First-principles data

We ran LAK on r2SCAN geometries on an O atom (bonded to 3 In and 1 Ga at 1.96 to 2.26 Å) in non-crystalline InGaZnO<sub>4</sub> formed by cooling at 3 kelvin per picosecond (non-defective cell, melt-quench realization 6) (remark: such values missed their lab check; a learned potential made the glass) and found that its quadrupole coupling C_Q of ¹⁷O is 3.43 MHz.
We ran DD-r2SCAN on Ca on Ga's site next to P on N's site in wurtzite GaN (P63mc) (net spin 0 μB at charge +1 and 1 μB at charge 0, in a metastable form at charge +1) (remark: it has rearranged away from the named sites; such values missed their lab check) and found that its relaxation energy (charge 0, from the geometry of charge +1) is 2.94 eV.
We ran LAK on r2SCAN geometries on an O atom (bonded to 1 In and 3 Zn; 2.76 Å from the defect) at an O vacancy (charge 0; the missing O was bonded to 1 In and 3 Zn; nearest metals Zn at 1.5 Å, Zn at 1.6 Å, Zn at 1.6 Å, In at 2.4 Å and Zn at 3.6 Å) in amorphous InGaZnO_x (In/Ga/Zn molar ratio 1/1/4) (remark: such values missed their lab check; a learned potential made the glass) and found that its quadrupole coupling C_Q of ¹⁷O is 3.87 MHz.
When one impact of a neutral 50 eV Ar atom on bare monoclinic HfO2(-111) (incident at 75° from the normal, on a line that passes 1.67 Å from Hf 0.9 Å below the top and 1.94 Å from O 0.4 Å below the top, slab at 0 K, depths below the host's highest atom, negative above it) is calculated with r2SCAN molecular dynamics (remark: one trajectory, not a mean), the kinetic energy of the slab (at 25.9 fs) is 0.01 eV, the kinetic energy of the slab (at 30.1 fs) is 0.00 eV, the kinetic energy of the slab (at 55.3 fs) is 0.23 eV, the kinetic energy of the slab (at 61.4 fs) is 0.53 eV, the kinetic energy of the slab (at 77.2 fs) is 1.53 eV and the kinetic energy of the slab (at 107.4 fs) is 1.30 eV.
We ran r2SCAN+rVV10//rev-vdW-DF2 on (CH3)2NNH2* → CH3N(CH2)NH2* + H* on Ru(0001) with 3.1 nm⁻² of preadsorbed N,N'-dimethylacetamidinate (1.59 nm² cell, Me-amd: N,N'-dimethylacetamidinate) (remark: the same calculation in rev-vdW-DF2 missed its lab check on clean surfaces' barriers) and found that its activation barrier from the adsorbed reactant is 0.55 eV.
We ran PBEsol on HSE06 geometries on a Ga–Ga defect pair (Ga<sub>Si</sub>–Ga<sub>Si</sub>) in zinc-blende SiGe (F-43m) (an ordered alloy, charge -1, spin 1/2, about C2v symmetry, nucleus: Ga with 4 Ge at 2.42 to 2.45 Å, part of the defect, 2.44 Å from the atom with the most spin, mean of 2 alike) (remark: the cell is far too small for this state) and found that its net spin on the atom (in its Voronoi cell) is 0.035 electrons.
When F on O's site next to Sc on Mg's site in MgO (Fm-3m) (charge +1, spin 1/2, about C2v symmetry, nucleus: O with 6 Mg at 2.08 to 2.15 Å, 3.63 Å from the atom with the most spin, mean of 4 alike) is calculated with r2SCAN on HSE06 geometries (remark: in a test radical the isotropic part was over 25% off the all-electron value), the isotropic ¹⁷O hyperfine coupling a is -1.92 MHz and the axial ¹⁷O hyperfine coupling b (A∥ = a + 2b) is -0.37 MHz.
We ran DFT (r2SCAN) on an O atom (bonded to 1 In, 1 Ga and 1 Zn; 3.74 Å from the defect) at an O vacancy holding one H (charge +1; as H on metal; the missing O was bonded to 3 Ga; nearest metals Ga at 1.7 Å, Ga at 1.9 Å, Ga at 2.4 Å, Ga at 3.6 Å and Ga at 3.8 Å) in amorphous InGaZnO_x (In/Ga/Zn molar ratio 1/4/1) (remark: such values missed their lab check; a learned potential made the glass) and found that its quadrupole coupling C_Q of ¹⁷O is -4.21 MHz and its field-gradient asymmetry η is 0.82.
We ran transition-state theory on r2SCAN+rVV10 on the reaction PH2C(CH3)3(g) → PHC(CH3)3* + H* (dissociative adsorption) at two atoms of one trimer (bare As and bare As) on bare GaAs(111)B surface in its (2×2) phase (1.66 nm² surface cell) (remark: this method missed its lab check on barriers) and found that its log10 of the rate constant of crossing the barrier in s⁻¹ (from the adsorbed state, 400 °C) is -3.4, its log10 of the rate constant of crossing the barrier in s⁻¹ (from the adsorbed state, 550 °C) is -0.4 and its log10 of the rate constant of crossing the barrier in s⁻¹ (from the adsorbed state, 700 °C) is 1.7.
When gaseous Pt(OH)(Me-amd)⁻ (rearranged, anion of: (N,N'-dimethylacetamidinato)(hydroxo)platinum) is calculated with ωB97M-V//ωB97X-D3(BJ), the ground-state spin multiplicity is 2.
When the etch step Cl2(g) → Cl (on 1 Al) + Cl (on 1 O), with the surface's O-Al formed (Cl2 breaking its Cl-Cl bond) on bare α-Al2O3(0001) (1.37 nm² cell) is calculated with rev-vdW-DF2//r2SCAN+rVV10 (remark: not checked against measurements), the activation barrier (from the start of the path) is 0.41 eV, the transition-state energy (relative to the separated reactants) is -0.23 eV and the reverse barrier is 0.53 eV.
When a-Si<sub>2</sub>N<sub>2</sub>O bearing 1.7 NH<sub>2</sub>, 3.4 OH and 3.4 NH nm⁻², after adsorption of 0.8 HF nm⁻² (1.18 nm² surface cell) is calculated with RPBE//r2SCAN+rVV10 (remark: a rebuilt layer, which a real surface needn't reach; one patch of a glass that a learned potential made; the starting surface has a lower form), the shift of the vacuum level from the unmodified surface (against the potential deep in the slab) is 0.12 eV.